HfB2(10-11) (P6/mmm) on a BaAgSb(10-10) (P6_3/mmc) substrate by r2SCAN+rVV10 with HSE06 band edges (remark: this method failed a lab check: a barrier's change between two metals on one substrate) -> φ_Bn 0.467 eV, φ_Bp -0.112 eV
CdGeAs2(110) (I-42d) on LaVO4(010) (P2_1/c), lattice match 2 by r2SCAN+rVV10 with HSE06 band edges -> VBM of CdGeAs2 relative to LaVO4 3.99 eV, CBM of CdGeAs2 relative to LaVO4 -0.677 eV
LaSe(100) (Fm-3m) on a BeS(100) (F-43m) substrate by r2SCAN+rVV10 (remark: this method failed a lab check: work of separation) -> work per unit area to separate the interface into two free surfaces 0.890 J/m²
orthorhombic SiTe (Cmc2_1, orthorhombic) by derived from HSE06 and from an estimate of the branch point (r2SCAN+rVV10) -> shifted branch-point energy relative to the conduction band minimum -0.972 eV